oxygen vacancy (V_O) close to the interface of indium-terminated InP(001) with Al₂O₃, 0.1 Å into the amorphous Al2O3 from interface 1, the upper cation-terminated (001) face of InP against Al2O3, at a site bonded to 1 Al + 2 In by DFT-HSE06 (remark: one site in one model; a metastable level; includes a wider rearrangement of the stack; not converged with the cell's size; a lower structure may be missing; this method missed its lab check) -> transition level above valence band of InP (+2/+1) 0.57 eV, transition level below conduction band of InP (+2/+1) 0.75 eV, transition level above valence band of amorphous Al2O3 (+2/+1) 2.28 eV, transition level below conduction band of amorphous Al2O3 (+2/+1) 3.16 eV
monoclinic HfO2 (P21/c), Sc on Hf's site next to a vacancy of O, in its lowest form at each charge by DD-r2SCAN (remark: the supercell may bias an open shell's anisotropy; not checked against measurements) -> slope of the formation energy with tensile biaxial strain in the (001) plane (charge 0) 26 meV/%, slope of the formation energy with tensile strain under uniaxial stress along [100] (charge 0) -6 meV/%
low-density non-crystalline InGaZnO₄ (mass density 4.75 g/cm³), O atom (neighbours Ga at 1.77 Å (which has 4 O), Ga at 1.79 Å (4 O); 2.46 Å from the defect) at an O vacancy (charge 0; the missing O was bonded to 1 In, 2 Ga and 1 Zn; nearest metals Ga at 1.6 Å, In at 2.1 Å, Ga at 2.2 Å, Zn at 2.5 Å and Ga at 2.9 Å) by r2SCAN with half a core hole (remark: such values missed their lab check; a learned potential made the glass) -> shift of the onset of the O K-edge absorption (relative to the same atom without the defect) -1.20 eV, shift of the centroid of the O K-edge absorption (relative to the same atom without the defect) -0.34 eV
the reaction H2O* → OH* + H* on Ru(10-15) precovered with 1.2 chd per nm², 1.69 nm² cell, chd: 1,3-cyclohexadiene by harmonic transition-state theory on rev-vdW-DF2 (remark: this method missed its lab check on clean surfaces' barriers) -> log10 of the forward rate constant in s⁻¹ (200 °C) 8.3, log10 of the forward rate constant in s⁻¹ (300 °C) 9.0, log10 of the forward rate constant in s⁻¹ (400 °C) 9.6, log10 of the backward rate constant in s⁻¹ (300 °C, per site at unit coverages) 1.5